Calculated properties

## CuAsTe(011) surface (Pnma)
r2SCAN meta-GGA results
surface energy γ: 0.35 J m⁻²

## In2SnSe (I-42d), (110) surface
r2SCAN+rVV10 results
surface energy γ: 0.49 J m⁻²

## NaBaSnTaO6 (F-43m), (110) surface
r2SCAN meta-GGA results
surface energy γ: 1.38 J m⁻²

## Na3LaO6(210) surface (P213)
r2SCAN meta-GGA results
surface energy γ: 0.63 J m⁻²

## AlBeCuO4(121) surface (Pnma)
r2SCAN+U results
surface energy γ: 1.57 J m⁻²

## InLa2RbO5(100) surface (Pnma)
r2SCAN meta-GGA results
surface energy γ: 0.72 J m⁻²

## Ga4InSb5(120) surface (I-4)
r2SCAN meta-GGA results
surface energy γ: 0.53 J m⁻²

## Ga4Cr(110) surface (Im-3m), NSP calculation
r2SCAN meta-GGA results
surface energy γ: 1.59 J m⁻²

## AlHf2C MAX phase(20-21) surface
r2SCAN meta-GGA results
surface energy γ: 2.09 J m⁻²

## V3NbO10(100) surface (P21)
r2SCAN meta-GGA results
surface energy γ: 0.59 J m⁻²

## Gd2CaO3(001) surface (I4/mmm)
r2SCAN meta-GGA results
surface energy γ: 0.82 J m⁻²

## GaLuO3(10-10) surface (P63cm)
r2SCAN meta-GGA results
surface energy γ: 1.25 J m⁻²

## YSi3 (R-3m), (0001) surface
r2SCAN+rVV10 results
surface energy γ: 0.79 J m⁻²

## Y4SrSi3O13(0001) surface (P63)
r2SCAN meta-GGA results
remark: may be polar
surface energy γ: 1.89 J m⁻²

## Al3CuO6(10-14) surface (R-3)
r2SCAN+U results
surface energy γ: 1.67 J m⁻²

## K2N2O5(101) surface (Pmn21)
r2SCAN meta-GGA results
surface energy γ: 0.21 J m⁻²